r2SCAN+rVV10 run on La3TiSb5 [P63/mcm, No. 193] finished: La c-axis RMS displacement at 298 K = 0.085 Å, 298 K rms displacement ⟨u_⊥c²⟩^(1/2) of lanthanum atoms = 0.092 Å, Ti c-axis RMS displacement at 298 K = 0.092 Å, 298 K rms displacement ⟨u_⊥c²⟩^(1/2) of titanium atoms = 0.087 Å, Sb c-axis RMS displacement at 298 K = 0.088 Å, 298 K rms displacement ⟨u_⊥c²⟩^(1/2) of antimony atoms = 0.088 Å
r2SCAN run on CaZn5 [P6/mmm] finished: Ca c-axis RMS displacement at 298 K = 0.114 Å, 298 K rms displacement ⟨u_⊥c²⟩^(1/2) of calcium atoms = 0.095 Å, Zn c-axis RMS displacement at 298 K = 0.087 Å, 298 K rms displacement ⟨u_⊥c²⟩^(1/2) of zinc atoms = 0.110 Å
r2SCAN+U run on BaMnO2Br [Cmcm, No. 63] finished: rms displacement of Ba along the a axis at 298 K = 0.092 Å, Ba rms displacement from equilibrium along b, ⟨u_b²⟩^(1/2), at 298 K = 0.116 Å, Ba c-axis RMS displacement at 298 K = 0.102 Å, rms displacement of Mn along the a axis at 298 K = 0.079 Å, Mn rms displacement from equilibrium along b, ⟨u_b²⟩^(1/2), at 298 K = 0.141 Å, Mn c-axis RMS displacement at 298 K = 0.074 Å
r2SCAN run on Ti5VC6 [C2/m, No. 12] finished: rms displacement of C along the a axis at 298 K = 0.057 Å, C rms displacement from equilibrium along b, ⟨u_b²⟩^(1/2), at 298 K = 0.057 Å, C c-axis RMS displacement at 298 K = 0.057 Å
r2SCAN run on Al2GeSe [I-42d, No. 122] finished: Al c-axis RMS displacement at 298 K = 0.102 Å, 298 K rms displacement ⟨u_⊥c²⟩^(1/2) of aluminum atoms = 0.102 Å, Ge c-axis RMS displacement at 298 K = 0.095 Å, 298 K rms displacement ⟨u_⊥c²⟩^(1/2) of germanium atoms = 0.097 Å, Se c-axis RMS displacement at 298 K = 0.092 Å, 298 K rms displacement ⟨u_⊥c²⟩^(1/2) of selenium atoms = 0.091 Å
r2SCAN run on Y2CoGa8 [P4/mmm, No. 123] finished: Y c-axis RMS displacement at 298 K = 0.070 Å, 298 K rms displacement ⟨u_⊥c²⟩^(1/2) of yttrium atoms = 0.069 Å, Co c-axis RMS displacement at 298 K = 0.076 Å, 298 K rms displacement ⟨u_⊥c²⟩^(1/2) of cobalt atoms = 0.070 Å, Ga c-axis RMS displacement at 298 K = 0.098 Å, 298 K rms displacement ⟨u_⊥c²⟩^(1/2) of gallium atoms = 0.103 Å
r2SCAN run on La4SiO8 [Pnma] finished: rms displacement of O along the a axis at 298 K = 0.100 Å, O rms displacement from equilibrium along b, ⟨u_b²⟩^(1/2), at 298 K = 0.089 Å, O c-axis RMS displacement at 298 K = 0.091 Å
r2SCAN+rVV10 run on Ba2Mg2P3 [C2/m, No. 12] finished: rms displacement of P along the a axis at 298 K = 0.089 Å, P rms displacement from equilibrium along b, ⟨u_b²⟩^(1/2), at 298 K = 0.097 Å, P c-axis RMS displacement at 298 K = 0.090 Å
r2SCAN+rVV10 run on AgGaSiSe4 [I-4, No. 82] finished: Se c-axis RMS displacement at 298 K = 0.112 Å, 298 K rms displacement ⟨u_⊥c²⟩^(1/2) of selenium atoms = 0.107 Å
r2SCAN run on BaAg2Hg2O4 [P4/nbm] finished: Ag c-axis RMS displacement at 298 K = 0.109 Å, 298 K rms displacement ⟨u_⊥c²⟩^(1/2) of silver atoms = 0.159 Å, Ba c-axis RMS displacement at 298 K = 0.113 Å, 298 K rms displacement ⟨u_⊥c²⟩^(1/2) of barium atoms = 0.102 Å, Hg c-axis RMS displacement at 298 K = 0.106 Å, 298 K rms displacement ⟨u_⊥c²⟩^(1/2) of mercury atoms = 0.106 Å
r2SCAN run on D019 WCo3 finished: W c-axis RMS displacement at 298 K = 0.053 Å, 298 K rms displacement ⟨u_⊥c²⟩^(1/2) of tungsten atoms = 0.053 Å, Co c-axis RMS displacement at 298 K = 0.057 Å, 298 K rms displacement ⟨u_⊥c²⟩^(1/2) of cobalt atoms = 0.057 Å
r2SCAN run on MgZrWO6 [P42nm, No. 102] finished: Mg c-axis RMS displacement at 298 K = 0.066 Å, 298 K rms displacement ⟨u_⊥c²⟩^(1/2) of magnesium atoms = 0.080 Å, Zr c-axis RMS displacement at 298 K = 0.066 Å, 298 K rms displacement ⟨u_⊥c²⟩^(1/2) of zirconium atoms = 0.090 Å, W c-axis RMS displacement at 298 K = 0.057 Å, 298 K rms displacement ⟨u_⊥c²⟩^(1/2) of tungsten atoms = 0.070 Å
r2SCAN run on Bi2MgPdO6 [P21/c, No. 14] finished: rms displacement of Pd along the a axis at 298 K = 0.054 Å, Pd rms displacement from equilibrium along b, ⟨u_b²⟩^(1/2), at 298 K = 0.057 Å, Pd c-axis RMS displacement at 298 K = 0.055 Å, rms displacement of O along the a axis at 298 K = 0.082 Å, O rms displacement from equilibrium along b, ⟨u_b²⟩^(1/2), at 298 K = 0.082 Å, O c-axis RMS displacement at 298 K = 0.084 Å
r2SCAN+U run on MgVSi2O6 [C2/c, No. 15] finished: rms displacement of Mg along the a axis at 298 K = 0.088 Å, Mg rms displacement from equilibrium along b, ⟨u_b²⟩^(1/2), at 298 K = 0.083 Å, Mg c-axis RMS displacement at 298 K = 0.074 Å, rms displacement of V along the a axis at 298 K = 0.064 Å, V rms displacement from equilibrium along b, ⟨u_b²⟩^(1/2), at 298 K = 0.063 Å, V c-axis RMS displacement at 298 K = 0.063 Å
r2SCAN run on NaBa4CuO4(CO3)2 [I-42m, No. 121] finished: Na c-axis RMS displacement at 298 K = 0.097 Å, 298 K rms displacement ⟨u_⊥c²⟩^(1/2) of sodium atoms = 0.088 Å, Ba c-axis RMS displacement at 298 K = 0.090 Å, 298 K rms displacement ⟨u_⊥c²⟩^(1/2) of barium atoms = 0.089 Å, Cu c-axis RMS displacement at 298 K = 0.081 Å, 298 K rms displacement ⟨u_⊥c²⟩^(1/2) of copper atoms = 0.066 Å
r2SCAN run on CuAuGa4 [P4/mmm, No. 123] finished: Cu c-axis RMS displacement at 298 K = 0.112 Å, 298 K rms displacement ⟨u_⊥c²⟩^(1/2) of copper atoms = 0.100 Å, Au c-axis RMS displacement at 298 K = 0.098 Å, 298 K rms displacement ⟨u_⊥c²⟩^(1/2) of gold atoms = 0.114 Å, Ga c-axis RMS displacement at 298 K = 0.106 Å, 298 K rms displacement ⟨u_⊥c²⟩^(1/2) of gallium atoms = 0.106 Å
r2SCAN+rVV10 run on MgIn2Te4 [I-4, No. 82] finished: Mg c-axis RMS displacement at 298 K = 0.143 Å, 298 K rms displacement ⟨u_⊥c²⟩^(1/2) of magnesium atoms = 0.138 Å, In c-axis RMS displacement at 298 K = 0.126 Å, 298 K rms displacement ⟨u_⊥c²⟩^(1/2) of indium atoms = 0.135 Å, Te c-axis RMS displacement at 298 K = 0.127 Å, 298 K rms displacement ⟨u_⊥c²⟩^(1/2) of tellurium atoms = 0.129 Å
r2SCAN+U run on NdFe3(BO3)4 [R32, No. 155] finished: Nd c-axis RMS displacement at 298 K = 0.086 Å, 298 K rms displacement ⟨u_⊥c²⟩^(1/2) of neodymium atoms = 0.085 Å, Fe c-axis RMS displacement at 298 K = 0.074 Å, 298 K rms displacement ⟨u_⊥c²⟩^(1/2) of iron atoms = 0.067 Å, B c-axis RMS displacement at 298 K = 0.083 Å, 298 K rms displacement ⟨u_⊥c²⟩^(1/2) of boron atoms = 0.069 Å
r2SCAN+rVV10 run on Ba2ZrSe2S2 [I4/mmm, No. 139] finished: S c-axis RMS displacement at 298 K = 0.131 Å, 298 K rms displacement ⟨u_⊥c²⟩^(1/2) of sulfur atoms = 0.108 Å
r2SCAN+U run on Ba2MnB6O12 [R-3, No. 148] finished: Ba c-axis RMS displacement at 298 K = 0.106 Å, 298 K rms displacement ⟨u_⊥c²⟩^(1/2) of barium atoms = 0.089 Å, Mn c-axis RMS displacement at 298 K = 0.098 Å, 298 K rms displacement ⟨u_⊥c²⟩^(1/2) of manganese atoms = 0.087 Å, B c-axis RMS displacement at 298 K = 0.112 Å, 298 K rms displacement ⟨u_⊥c²⟩^(1/2) of boron atoms = 0.082 Å
r2SCAN run on Mg2ScTaO6 [R3, No. 146] finished: Mg c-axis RMS displacement at 298 K = 0.076 Å, 298 K rms displacement ⟨u_⊥c²⟩^(1/2) of magnesium atoms = 0.071 Å, Sc c-axis RMS displacement at 298 K = 0.064 Å, 298 K rms displacement ⟨u_⊥c²⟩^(1/2) of scandium atoms = 0.062 Å, Ta c-axis RMS displacement at 298 K = 0.055 Å, 298 K rms displacement ⟨u_⊥c²⟩^(1/2) of tantalum atoms = 0.054 Å
r2SCAN run on HfGeSe [P4/nmm, No. 129] finished: Hf c-axis RMS displacement at 298 K = 0.062 Å, 298 K rms displacement ⟨u_⊥c²⟩^(1/2) of hafnium atoms = 0.063 Å, Ge c-axis RMS displacement at 298 K = 0.068 Å, 298 K rms displacement ⟨u_⊥c²⟩^(1/2) of germanium atoms = 0.067 Å, Se c-axis RMS displacement at 298 K = 0.068 Å, 298 K rms displacement ⟨u_⊥c²⟩^(1/2) of selenium atoms = 0.067 Å
r2SCAN+rVV10 run on BiF5 [I4/m, No. 87] finished: Bi c-axis RMS displacement at 298 K = 0.081 Å, 298 K rms displacement ⟨u_⊥c²⟩^(1/2) of bismuth atoms = 0.120 Å, F c-axis RMS displacement at 298 K = 0.147 Å, 298 K rms displacement ⟨u_⊥c²⟩^(1/2) of fluorine atoms = 0.155 Å
r2SCAN run on Na2HfSi2O7 [P-1] finished: rms displacement of Si along the a axis at 298 K = 0.065 Å, Si rms displacement from equilibrium along b, ⟨u_b²⟩^(1/2), at 298 K = 0.067 Å, Si c-axis RMS displacement at 298 K = 0.068 Å, rms displacement of O along the a axis at 298 K = 0.097 Å, O rms displacement from equilibrium along b, ⟨u_b²⟩^(1/2), at 298 K = 0.092 Å, O c-axis RMS displacement at 298 K = 0.094 Å